Simulation summary

When a C-for-B substitution (C_B) (site 2 of 3) in MoB2 in No. 194 (C doping level: 3.12%) is calculated with RPBE, the density of states within about 0.4 eV of the Fermi level is 0.314 states/eV per atom.

When Al in No. 225 is calculated with optB88-vdW (remark: doubtful), the density of states within about 0.4 eV of the Fermi level is 0.369 states/eV per atom.

We ran DFT-LDA on a neutral Si vacancy (site 3 of 7) in VW4Ge3Si7 in Cm (30-atom cell) and found that its density of states within about 0.4 eV of the Fermi level is 0.390 states/eV per atom.

We ran GGA-PBEsol on a neutral Co vacancy (V_Co) (site 3 of 4) in Th2Co17 in No. 166 (supercell size: 38 atoms) and found that its density of states within about 0.4 eV of the Fermi level is 1.228 states/eV per atom, its spin polarisation near the Fermi level is -58.98 %, its net spin moment of the cell is 44.91 μB and its largest spin moment on one atom is 1.627 μB.

We ran r²SCAN+rVV10 on SiSn in Cm and found that its density of states within about 0.4 eV of the Fermi level is 0.094 states/eV per atom.

When a Nb-for-Zr substitution (Nb_Zr) in Zr2BC in No. 166 (on 1 of 14 sublattice sites) is calculated with GGA-PBE, the density of states within about 0.4 eV of the Fermi level is 0.370 states/eV per atom.

We ran GGA-PBEsol on NiAl in No. 123 (-1% biaxial strain in the (001) plane) and found that its density of states within about 0.4 eV of the Fermi level is 0.439 states/eV per atom.

When TaNb in No. 221 is calculated with r2SCAN meta-GGA, the density of states within about 0.4 eV of the Fermi level is 1.275 states/eV per atom.

We ran GGA-PBEsol on a Bi-for-Mo substitution (Bi_Mo) in CrMoCN in No. 156 (on 1 of 9 sublattice sites) and found that its density of states within about 0.4 eV of the Fermi level is 0.480 states/eV per atom, its spin polarisation near the Fermi level is -0.48 %, its net spin moment of the cell is 0.972 μB and its largest spin moment on one atom is 1.052 μB.

When PdPtTe2 in Pm is calculated with WC, the density of states within about 0.4 eV of the Fermi level is 0.273 states/eV per atom.

When a W-for-Ta substitution (W_Ta) (next to 3 Ag, 3 Cu and 6 Ta) in Ta2AgCu3 in No. 156 (W doping level: 25%) is calculated with r2SCAN meta-GGA, the density of states within about 0.4 eV of the Fermi level is 0.538 states/eV per atom.

When Si2GeC in No. 115 is calculated with DFT-LDA, the density of states within about 0.4 eV of the Fermi level is 0.212 states/eV per atom.

We ran DFT-LDA on Fe2PdPtNi4 in No. 25 and found that its density of states within about 0.4 eV of the Fermi level is 0.971 states/eV per atom, its spin polarisation near the Fermi level is -55.78 % and its largest spin moment on one atom is 2.951 μB.

We ran DFT-LDA on W3AlC2 in No. 194 and found that its density of states within about 0.4 eV of the Fermi level is 0.626 states/eV per atom.

When Nb2GaC MAX phase in No. 194 is calculated with GGA-PBE, the density of states within about 0.4 eV of the Fermi level is 0.415 states/eV per atom.

When a Pd-for-Au substitution (Pd_Au) in AuCo2Sn in No. 187 (Pd doping level: 25%) is calculated with GGA-PBE, the density of states within about 0.4 eV of the Fermi level is 1.088 states/eV per atom, the spin polarisation near the Fermi level is -58.05 %, the net spin moment of the cell is 9.792 μB and the largest spin moment on one atom is 1.230 μB.